Calculated properties

With time-dependent r2SCAN, we obtain for orthorhombic MnS2Sr (Pnma, #62) a position of the main maximum of −Im(1/ε) in TD-DFT of 17.1 eV.